amorphous HfO2 with 6.7×10¹⁴ OH/cm², reaction O-H* + HfCl4 → O-HfCl3* + HCl at a full inhibitor layer of benzotriazole (bound by benzotriazole + OH* → C6H4N3* + H2O; 4.2 per nm²), less one molecule per cell,, A = 1.19 nm² per cell by r2SCAN+rVV10 (remark: not checked against measurements; an unconfirmed saddle; one patch of a glass that a learned potential made) => transition-state energy relative to the separated reactants -0.08 eV, transition-state energy relative to the adsorbed state 1.05 eV, shift of the transition-state energy by the inhibitor, inhibited less uninhibited surface, each at its best site 1.56 eV
bare Cu(111), bis(cyclopentadienyl)nickel adsorbed on a full inhibitor layer of aniline (bound by aniline → C6H6N* + ½ H2; 5.4 per nm²), 1.48 nm² cell, gas at 10 Pa by transition-state theory on rev-vdW-DF2//r2SCAN+rVV10 (remark: not checked against measurements; with estimated vibrations) => common logarithm of the fraction of sites occupied by the intact molecule at equilibrium at 250 °C, disregarding reactions -10.0
bare (110) face of tungsten, reaction C4H10N* + H2 → BuNH2 + H* at a full inhibitor layer of butylamine (bound by BuNH2 → C4H10N* + ½ H2; 6.1 per nm²), A = 1.48 nm² per cell by rev-vdW-DF2//r2SCAN+rVV10 (remark: r2SCAN+rVV10 missed its lab check on layers' densities and losses; a higher saddle may lie on the way) => transition-state energy relative to the separated reactants 0.51 eV, largest barrier from a minimum on the path itself 1.79 eV
bare TiN(100), H2 adsorbed on a full inhibitor layer of ethanethiol (bound by EtSH → C2H5S* + ½ H2; 5.0 per nm²), 1.78 nm² cell, gas at 10 Pa by transition-state theory on r2SCAN+rVV10 (remark: this method missed its lab check on layers' densities and losses) => common logarithm of the fraction of sites occupied by the intact molecule at equilibrium at 250 °C, disregarding reactions -9.9
pristine Cu(111) compared to a-TiO2 with a surface OH density of 4.1 per nm², initial uptake of dimethylbis(methylcyclopentadienyl)hafnium with no inhibitor, precursor partial pressure 10 Pa by transition-state theory on r2SCAN+rVV10 (no better than guessing on published processes) (remark: this method missed its lab check on sticking probabilities; first steps on ideal surfaces, not a film's selectivity; one patch of a glass that a learned potential made; the limits are for a further step that takes 1 s or no time; this approach missed its lab check on selectivity; uptake on Cu(111) may be too high) => lower bound on log10 of the ratio of uptake rates, Cu(111) to TiO2, at 150 °C -4.6, lower bound on log10 of the ratio of uptake rates, Cu(111) to TiO2, at 250 °C -4.6, lower bound on log10 of the ratio of uptake rates, Cu(111) to TiO2, at 350 °C -4.4, upper bound of log_10(r_Cu(111)/r_TiO2), r = uptake rate, at 150 °C 0.0, upper bound of log_10(r_Cu(111)/r_TiO2), r = uptake rate, at 250 °C -2.1, upper bound of log_10(r_Cu(111)/r_TiO2), r = uptake rate, at 350 °C -2.6
dried a-SiO2 with strained, exposed Si sites and 1.4 free OH/nm², reaction O-H* + Hf(NMe2)4 → O-Hf(NMe2)3* + HNMe2 (Hf(NMe2)4 = tetrakis(dimethylamido)hafnium) at a full inhibitor layer of aniline (bound by aniline → C6H6N* + H*; 1.4 per nm²), 1.45 nm² supercell, gas pressure 10 Pa by transition-state theory on HSE06-D3(BJ)//r2SCAN+rVV10 (remark: not checked against measurements; from a constrained structure, not a true saddle; one patch of a glass that a learned potential made; the slab has a lower form; with estimated vibrations) => log10 of the site-normalised net rate (s⁻¹) at 150 °C, parallel reactions not considered 4.1, log10 of the site-normalised net rate (s⁻¹) at 250 °C, parallel reactions not considered 4.0, log10 of the site-normalised net rate (s⁻¹) at 350 °C, parallel reactions not considered 3.3
bare (0001) face of ruthenium, tris(acetylacetonato)ruthenium adsorbed on a full inhibitor layer of aniline (bound by aniline → C6H6N* + ½ H2; 1.9 per nm²), 1.57 nm² supercell, gas pressure 10 Pa by transition-state theory on optB88-vdW//r2SCAN+rVV10 (remark: not checked against measurements; it binds more strongly between the inhibitors; rates may be too high at low temperature; with estimated vibrations) => common logarithm of the fraction of sites occupied by the intact molecule at equilibrium at 250 °C, disregarding reactions -4.4